Computed values

r²SCAN predicts that the rearranged defect that replaces one Al with O in NiAl3 (Pnma, no. 62) (remark: not checked against measurements) has a formation energy relative to that of interstitial O next to a vacancy of Al, vacancy on the 8d Al site of -0.54 eV.